DFT results

According to DFT (r2SCAN), Y2HfN (space group Immm) has a density of 6.954 g/cm³, a mean distance to the nearest neighbour of 2.308 Å, a lattice constant a of 3.581 Å, a lattice constant b of 4.357 Å, a lattice constant c of 11.34 Å and a mean distance from the Y site to its 2 nearest neighbours of 2.437 Å. According to DFT (PBEsol), Ir₂B (space group Pnnm, No. 58) has a density of 17.89 g/cm³, a mean distance to the nearest neighbour of 2.132 Å, a lattice constant a of 4.460 Å, a lattice constant b of 5.030 Å, a lattice constant c of 3.270 Å and a mean distance from the Ir site to its 3 nearest neighbours of 2.142 Å.